r²SCAN gives Zr2ZnAl (space group P4/mmm) a R(450 nm) of 48 %, a R(550 nm) of 48 %, a R(633 nm) of 51 % and a R(650 nm) of 52 %. r²SCAN predicts that LaRuIrGe2 (space group I-4m2) has a density of states at the Fermi level of 0.46 per eV per atom.